{"compound": "Hf3CuC", "space_group": "Cmcm", "method": "r2SCAN+SOC", "remark": "doubtful: it includes the strain energy of another functional's geometry", "formation energy [eV/atom]": -0.6}
{"compound": "CsCaBr3", "space_group": "Cmcm", "system": "(110) surface, 12.4 Å film", "method": "DFT (LDA)", "ionization energy [eV]": 6.5}
{"compound": "BaMnZnF6", "space_group": "P312", "system": "neutral F vacancy, 27-atom cell", "method": "DFT (r2SCAN)", "largest shift of a host atom [Å]": 0.399}
{"compound": "SrPtWO6", "space_group": "P312", "system": "neutral helium interstitial, 27 atoms per supercell, pure elements as reference", "method": "optB86b-vdW", "remark": "doubtful: it includes the strain energy of another functional's geometry", "formation energy [eV]": 0.5}
{"compound": "LaPdSn2", "space_group": "Cmcm", "system": "(100) surface plane, 9.0 Å slab", "method": "HISS", "work function [eV]": 3.8}
{"compound": "Pt7Cu2", "space_group": "P-31m", "system": "neutral boron interstitial, 27-atom host supercell, Pt-rich regime", "method": "DFT-PBEsol", "formation energy [eV]": 0.0}
{"compound": "BaSrPt", "space_group": "P3m1", "system": "(11-20) surface plane, 11.0 Å slab", "method": "rev-vdW-DF2", "density of states within about 0.2 eV of the Fermi level [states/eV per atom]": 0.473}
{"compound": "CdMg5O6", "space_group": "Cm", "method": "DFT-PBEsol", "volume [Å³/atom]": 13}